Computed values

Task: estimate the GGA-PBEsol result for NiMn2O4 (space group Imma).
Answer: theoretical electronic gap between occupied and empty levels 0.000 eV

Q: What does GGA-PBEsol give for substitutional Sb on the P site (SbP) in CsRbCd$_{2}$P$_{2}$ (space group P$\bar{3}$m1, No. 164) (1 in 8)?
A: The theoretical electronic gap between occupied and empty levels is 0.109 eV.